Simulation summary

CdTe–20% CdSe solid solution with 10^18.5 cm⁻³ P doping, grown at 1000 °C (anion share 0.3)
functional: HSE (33% exchange) defect energies with mass action
remark: in holes, at the solubility limit
doping limit in cm⁻³ (log10): 17.43